DFT results

(010) 180° domain wall in orthorhombic Pca21 ZrO2, with the tetragonal pattern reversed and the polar layers in register, which is locally Pbca, at -2% biaxial strain across the polar axis by HSE06 on r2SCAN+rVV10 geometries (remark: not checked against measurements) => domain wall energy -42.4 mJ/m², barrier to translate the whole wall by one step with each O remaining in its original cation tetrahedron 360.8 mJ/m²
wurtzite GaN in P63mc, #186, diffusion of interstitial W, path: the lowest for long-range travel within one plane, charge +2 by HSE06 (remark: a rival form or path lies close; the supercell may bias an open shell's anisotropy; not checked against measurements) => dE_m/dε for in-plane biaxial strain, (001) plane (ε > 0 in tension) -153 meV/%, lowest (signed) strain coefficient of the migration energy among orientations, under uniaxial tension along [100] -82 meV/%, highest change in migration barrier per unit tensile strain over all orientations, uniaxial stress along [100] -32 meV/%
α-cristobalite SiO2(101) with 4.9 single silanols per nm², band of the Si-C stretch of CH2 bonded to C and Si (mixed with the skeletal bend at Si bonded to C, two Cl and O; symmetric Si-O stretch of O bonded to two Si; one mode per cell) at the reacting site after the step O-H* + Si(nPr)Cl3 → O-Si(nPr)Cl2* + HCl, 1.6 nm² cell by PBEsol (remark: such values missed their lab check in r2SCAN+rVV10; the product may have lower forms) => vibrational frequency in the harmonic approximation 762 cm^-1
SiH3CH3_ads → CH3_ads + SiH3_ads step on the Ru/Si-terminated surface of CsCl-type RuSi(110) by harmonic transition-state theory on r2SCAN+rVV10//rev-vdW-DF2 (remark: the same calculation in rev-vdW-DF2 missed its lab check on barriers; it probably has a faster way to split) => log10 of the forward rate coefficient in s⁻¹ at 200 °C -2.5, log10 of the forward rate coefficient in s⁻¹ at 300 °C 0.1, log10 of the forward rate coefficient in s⁻¹ at 400 °C 2.0, log10 of the reverse rate constant in s⁻¹ at 300 °C, per site at unit coverages 6.7, reactive sticking coefficient at 300 °C (log10) -0.4
SiHOC(CH3)(CHC(CH3)(O)) adsorbed on Ru(10-15) by rev-vdW-DF2 (remark: this method missed its lab check; a bond is so stretched that an adsorbate may be little more than its pieces; some starts fell apart, so it may be short-lived) => formation energy w.r.t. CH4(g) + H2O(g) + SiH4(g) + H2(g) 0.86 eV
clean Mo(110) surface, MoO2Cl2 adsorbed on a full inhibitor layer of N,N-dimethylaniline (bound by PhNMe2 → C8H10N* + ½ H2; 2.0 per nm²), 1.54 nm² cell, gas at 10 Pa by transition-state theory on rev-vdW-DF2//r2SCAN+rVV10 (remark: not checked against measurements; with estimated vibrations) => lg θeq for molecular adsorption at 400 °C, with no reactions considered 0.0
Be–S pair (neutral atoms, isolated), lowest electronic state found, head-on collision, by centre-of-mass energy by scalar-relativistic CCSD(T) (remark: not checked against measurements) => turning-point distance for a collision energy of 1000 eV 0.2573 Å, turning-point distance for a collision energy of 3000 eV 0.1374 Å
monolayer α-In2Se3 (tetrahedral side up) atop monolayer α-In2Se3 (tetrahedral side down) in the AbBcA BaCcB arrangement, under a vertical pressure of 8 GPa, sites lettered from the bottom, anions in capitals by rev-vdW-DF2 (remark: not checked against measurements; rough, as the gap is nearly or fully closed; a layer's own planes slip at some shifts, so it may keep its form only by symmetry; the stacking is a saddle in r2SCAN+rVV10 once the layers' own planes may shear) => Δφ (electrostatic potential in vacuum, above minus below) 77.2 mV, rigid-layer shear mode frequency 27.4 cm^-1, interlayer breathing mode frequency in the rigid-layer approximation 47.9 cm^-1, change in average atomic-site electrostatic potential from the bottom layer to the top layer 77.8 mV
isolated Rh adatom on W(110) with a 0.5 ML (2×1) overlayer of O occupying threefold hollow sites by r2SCAN+rVV10 => dTS(ad–W), shortest, lowest-barrier hop 2.31 Å, hTS of the easiest hop (zero at the clean surface's outermost atom) 0.81 Å, q_Bader at the saddle point of the easiest hop -0.29 e, adatom local spin magnetic moment, magnitude, by Hirshfeld analysis at the saddle of the minimum-barrier hop 0.00 μB
Co in P63/mmc, randomly placed P atoms on Co sites, 3.1 per 100 lattice sites, begun with parallel moments by PBEsol => RMS atomic displacement from lattice sites 0.02 Å, largest principal strain against the perfect crystal at equal volume (in any cell, uncertain by up to 2 points) 0.2 %
Ru substitution for Si at the (131) TB of C54 TiSi2, one solute atom per 0.73 nm², with a the shortest axis and c the longest by r²SCAN (remark: not checked against measurements) => solute segregation energy to the energetically preferred site from a substitutional site in bulk TiSi2 (negative if bound) -1.44 eV
ordered Sc0.125Al0.875N in Cm, #8, substitutional P on the Sc site, an ordered alloy, with the pure elements as reservoirs by r2SCAN with HSE06 band edges (remark: not checked against measurements) => formation energy with the Fermi level at midgap 2.31 eV, most stable charge state with the Fermi level at midgap 2 e
CH3⁻ formation from C2H5Br by gas-phase DEA with loss of neutral CH2Br, parent molecule: bromoethane by PBE0-D3(BJ)//ωB97X-D3(BJ) (remark: not checked against measurements) => 0 K thermochemical limit for the reaction 3.80 eV
InGaZnO4 (amorphous), O atom (bonded to 2 Ga and 1 Zn; 3.23 Å from the defect) at an O vacancy (charge 0; the missing O was bonded to 1 Ga and 2 Zn; nearest metals Zn at 1.8 Å, Zn at 2.4 Å, Ga at 3.5 Å, Zn at 3.6 Å and Zn at 3.6 Å) by HSE06 on r2SCAN geometries (remark: such values missed their lab check; a learned potential made the glass; it may ionize in a larger cell; includes a lasting rearrangement of the glass) => ¹⁷O C_Q 5.04 MHz
amorphous Ta4N5 with one added Re atom, relaxed from the largest voids, mean over sites by r²SCAN (remark: a learned potential made the glass) => q_Bader(Re) at the lowest-barrier saddle point 0.28 e, Bader volume of Re at the saddle point of the lowest-barrier hop 17.8 Å^3, local moment on the Re atom at the top of the lowest migration barrier 0.0 μB, NN distance of Re (saddle point, lowest-barrier hop) 2.04 Å
amorphous In2O3, O atom (bonded to 3 In; 3.96 Å from the defect) at interstitial H (charge -1; as a hydroxyl; nearest metals In at 2.3 Å, In at 2.6 Å, In at 2.7 Å, In at 2.8 Å and In at 3.0 Å) by r²SCAN (remark: not checked against measurements; a learned potential made the glass; it may ionize in a larger cell; metals trap two of the electrons, and in HSE06 such forms are almost never as stable as charge +1; includes a lasting rearrangement of the glass; without the cell's charged background, about 0.2 eV higher per unit of positive charge; with the core hole its sign may differ) => ΔEB(O 1s, initial state) with respect to the pristine-film O average 0.24 eV, initial-state chemical shift of the O 1s XPS binding energy from the same atom's defect-free value 0.32 eV
perovskite SrTiO3 with 4 Ca for Sr in 8 formula units, one quasi-random cell, (110) film clamped to the lattice of SrRuO3, space group Pm, pseudocubic axes a ≤ b by LDA (remark: not checked against measurements; the perovskite cell's tilts and polarity may come from its cation order; functionals give different space groups; for one orientation of the dopants) => average cation–anion–cation bond angle between linked octahedra 160.0 degrees, largest cell-angle deviation Δθ_max from 90° 1.0 degrees
gas-phase reaction MoPhF5 → MoF5 + Ph by ωB97M(2)//PBE0-D3(BJ) (remark: not checked against measurements) => bond dissociation enthalpy (BDE) at 298 K 151.3 kJ mol⁻¹
Rh in Fm-3m, #225, Be substitutional by PBEsol + defect scattering theory => residual resistivity increase per at.% of defects, dilute limit 3.28 μΩ cm per at.%
gas-phase dissociative ionization e⁻ + Mo(NtBu)(NMe2) → Mo(NMe2)⁺ + NtBu + 2 e⁻ by B2GP-PLYP-D3(BJ)//ωB97X-D3(BJ) (remark: not checked against measurements) => 0 K thermochemical limit for the reaction 11.21 eV
CoSi2 in Fm-3m, #225, substrate-free layer, 3.07 nm thick, parallel to the (111) plane, 30 atomic layers, both faces Si-terminated and cut 0.77 Å above the next Co layer, with 8.2 F atoms/nm² adsorbed in an ordered layer on the top face by r²SCAN (remark: this method missed its lab check on elements' work functions) => WF (avg. of top and bottom faces) 5.91 eV
layered hexagonal (held flat) ZnO with uncompensated vacancies on 6.25% of the O sites, stress-free, Zn48O45 cell by HSE06 on r2SCAN+rVV10 geometries (remark: not checked against measurements) => VBO vs. wurtzite phase, anion-site alignment 0.59 eV, conduction-band offset relative to the wurtzite phase, aligned at the anions 0.10 eV
H–Al pair (neutral atoms, isolated), lowest electronic state found, relative to the separate atoms by scalar-relativistic PBE0 (remark: not checked against measurements) => V(r = 0.25 Å) 216.5 eV, V(r = 0.3 Å) 149.1 eV, V(r = 0.35 Å) 108.5 eV, V(r = 0.4 Å) 82.33 eV, V(r = 0.45 Å) 64.47 eV, V(r = 0.5 Å) 51.46 eV
Al(iPr-amd)(C2H5)* → Al(C2H5)* + iPr-amd* on Al/Co-terminated CoAl(110), iPr-amd: N,N'-diisopropylacetamidinate by optB88-vdW//rev-vdW-DF2 (remark: the same calculation in rev-vdW-DF2 missed its lab check) => ETS − EIS, with the adsorbed reactant as initial state 0.60 eV
reaction TiCpCl* → TiCl* + (Cp)* on Si-terminated TiSi(210) (axes b < c < a) by optB88-vdW//rev-vdW-DF2 (remark: this method puts whole depositions too far uphill) => ΔE of reaction with adsorbates at infinite separation 1.39 eV
amorphous HfO2 on an amorphous InGaZn4O7 substrate, Ga atom (bonded to 4 O at 1.82 to 1.92 Å; 7.0 Å into the amorphous InGaZn4O7 from the interface) in a stack by PBEsol ΔSCF on HSE06 geometries (remark: atoms' shifts narrowly missed their lab check; one small model of the interface) => ΔBE(Ga 2p) vs. the amorphous InGaZn4O7 interior mean -0.05 eV, ΔEB(Ga 2p, initial state) relative to the amorphous InGaZn4O7 interior mean -0.02 eV, final-state contribution to the Ga 2p core-level shift relative to the mean line inside the amorphous InGaZn4O7 -0.03 eV
a-Al2O3 (7.2 OH/nm²), reaction O-H* + MoCp2H2 → O-MoH2(C5H5)* + CpH (MoCp2H2 = bis(cyclopentadienyl)dihydridomolybdenum), 1.11 nm² cell by rev-vdW-DF2//r2SCAN+rVV10 (remark: not checked against measurements; one patch of a glass that a learned potential made; the slab has a lower form) => ΔEr for forming the adsorbed products from the non-interacting reactants -0.02 eV, overall energy change of reaction from isolated reactants to isolated products 0.61 eV, reaction energy for desorption of the gaseous product 0.63 eV
jacutingaite (HgPt2Se3), r2SCAN structure by LAK + Boltzmann transport with a constant mean free path (remark: the same calculation in r2SCAN missed its lab check) => ordinary low-field Hall coefficient RH for B ∥ a at 295 K (negative for electrons) -21.1 ×10⁻¹⁰ m³/C, weak-field ordinary Hall constant at 295 K for a c-axis field (positive if hole-like) -57.8 ×10⁻¹⁰ m³/C, ordinary Hall effect (OHE) coefficient averaged over orientations at 295 K (weak field, negative for electrons) -33.3 ×10⁻¹⁰ m³/C
polar orthorhombic (space group No. 29) ZrO2 with La on 6.25% of cation sites, compensating V_O on 1.56% and uncompensated V_O on 1.56% of O sites, stress-free, one quasi-random Zr30La2O62 cell by r2SCAN+rVV10 => mass density ρ 6.036 g/cm^3
reaction of HfF4 with HCl to form HfClF3 and HF in the gas phase by transition-state theory with Eckart tunneling on CCSD(T)//ωB97X-D3(BJ) (remark: the same calculation in ωB97M-V missed its lab check on rates; its basis overbinds saddles with such heavy atoms, so the barrier is probably too low) => log10 k at 100 °C (high-pressure limit, k in cm³ molecule⁻¹ s⁻¹) -14.7, log10 k at 200 °C (high-pressure limit, k in cm³ molecule⁻¹ s⁻¹) -14.3, log10 k at 300 °C (high-pressure limit, k in cm³ molecule⁻¹ s⁻¹) -14.0, log10 k at 400 °C (high-pressure limit, k in cm³ molecule⁻¹ s⁻¹) -13.7
gaseous La(SH), name: (sulfanyl)lanthanum by ωB97X-D3(BJ) => zero-point energy 0.198 eV
cubic diamond (C), diffusion of interstitial S, path: the lowest for long-range travel, charge 0 by PBEsol (remark: the same calculation in r2SCAN missed its lab check) => lowest principal value of the migration dipole tensor, P_saddle − ⟨P_ground⟩ with the ground state averaged over its orientations (positive when it dilates the lattice) -21.6 eV, ΔP2 (ΔP1 ≤ ΔP2 ≤ ΔP3), principal values of the saddle-point elastic dipole minus the orientation-averaged ground-state dipole, positive = expansive -10.4 eV, maximum eigenvalue of the elastic dipole difference P_saddle − ⟨Pgs⟩, with ⟨ ⟩ the average over orientations (positive = expansive) 41.8 eV